Simulation summary

AlB2-type VB2 [P6/mmm] | PBE | density of states within about 0.2 eV of the Fermi energy: 0.417 states/eV per atom | average vF: 4.813 10⁵ m/s | intraband plasma frequency ωp (isotropic average): 5.971 eV | in-plane Drude plasma frequency: 5.673 eV | Drude plasma energy ħω_p along the c axis: 6.527 eV | orientationally averaged ρλ figure of merit: 7.226 10⁻¹⁶ Ω m²
AlSb [R-3m], at 2 GPa | PBEsol+D3(BJ) | density of states within about 0.2 eV of the Fermi energy: 0.497 states/eV per atom | average vF: 14.34 10⁵ m/s
Lu (lutetium) [P6_3/mmc] | PBE | density of states within about 0.2 eV of the Fermi energy: 1.735 states/eV per atom | average vF: 2.937 10⁵ m/s
TiCoNiSi6 [P3m1], +2% uniaxial strain along [1-100], other dimensions held | PBE (remark: doubtful: the average over energy may be far from the value at the Fermi level itself, and can even change the other way) | density of states within about 0.2 eV of the Fermi energy: 0.263 states/eV per atom
NbS2 (niobium disulfide) [P6_3/mmc] | LDA | density of states within about 0.2 eV of the Fermi energy: 0.837 states/eV per atom
HfTe2 [P-3m1], -2% biaxial strain in the (0001) plane | PBE+rVV10L | density of states within about 0.2 eV of the Fermi energy: 0.306 states/eV per atom | average vF: 5.376 10⁵ m/s | elastic strain energy: 5.985 meV/atom | average in-plane stress (tensile positive): -1.657 GPa
ScAlAs2 [P4/mmm] | PBE (remark: doubtful) | density of states within about 0.2 eV of the Fermi energy: 0.221 states/eV per atom
Hf2Ta3C5 [C2/m], -1% uniaxial strain along [010] | LDA | density of states within about 0.2 eV of the Fermi energy: 0.271 states/eV per atom
ordered Hf0.2Zr0.8N [R-3m] | WC | density of states within about 0.2 eV of the Fermi energy: 0.351 states/eV per atom
Zr2FeCu3 [R-3m], on the lattice of Zr2FePt3 | optB88-vdW | density of states within about 0.2 eV of the Fermi energy: 1.263 states/eV per atom | spin polarization P close to the Fermi level: -22.45 % | maximum spin magnetic moment on a single atom: 2.235 μ_B
HfTaAlC [P-3m1], +1.2% uniaxial strain along [0001] | PBEsol | density of states within about 0.2 eV of the Fermi energy: 0.318 states/eV per atom
B2NAs [P3m1], on the lattice of B2NP | PBEsol | density of states within about 0.2 eV of the Fermi energy: 0.086 states/eV per atom